DFT (r2SCAN) run on SnSiGe2 (space group Cm), +2% uniaxial strain along [100], other dimensions held finished: calculated lowest direct bandgap = 0.298 eV